[DFT-r2SCAN] majindeite (Mg2Mo3O8), substitutional Ga on the Mg site (Ga_{Mg}) (6-fold site), 1 in 4 (remark: doubtful: this method may have relaxed the cell to another structure than the given one): energy of substitution = 2.31 eV
[DFT-r2SCAN] NaAlSe2 (I-42d), substitutional Br on the Se site (Br_{Se}), 1 in 16: net spin magnetisation per cell = 1 μB, largest local magnetic moment (spin contribution) = 0.152 μB